Task: estimate the the Bethe-Salpeter equation for an X-ray absorption spectrum (on r2SCAN's bands) result for BaSr₂MgSi₂O₈ (P3̄m1, no. 164) (remark: at one of O's 2 sites).
Answer: Bethe–Salpeter O 1s photoabsorption cross section at the lowest-energy peak 2.12 Mb

Task: estimate the DFT-r2SCAN result for Sc₆Al₂C (scandium aluminum carbide) (Fm3̄m, no. 225).
Answer: bulk modulus 78 GPa